Computed values

Calculations on IrNi in No. 141 with r²SCAN yield a magnitude of the Ni spin magnetic moment with spin-orbit coupling of 0.01 μB.
Calculations on M'-gadolinium tantalate (11-1) (terminated by O over 2 O) with r²SCAN yield an O surface-atom displacement along the outward normal, referenced to the slab center of 0.08 Å.